Computed values

Formula & Space group & Method & Result \\
\hline
erbium dialuminide & Fd3̄m & r2SCAN meta-GGA & interband ε2 (3 eV) 16; interband ε2 (5 eV) 7.0 \\
AgIn₂Ga₉ & P4/mmm & r2SCAN meta-GGA & electrons per atom (filled shells, Ga 4s) 1.2; band centre from the Fermi level (filled shells, Ga 4s) -5.60 eV; electrons per atom (filled shells, Ga 4p) 1.9; band centre from the Fermi level (filled shells, Ga 4p) -4.06 eV \\
Ag₇SeS₂F₂ & Imm2 & r2SCAN meta-GGA & width of hyperbolic range 0.11 eV; mean interband ε2 from 800 to 2500 nm 5.3 \\
Na₃Pb₂PaTe₆ & C2/m & r2SCAN with spin–orbit coupling & valence spin splitting 0.00 meV; valence spin splitting coefficient α 0.00 eV Å; conduction spin splitting 0.00 meV; conduction spin splitting coefficient α 0.00 eV Å \\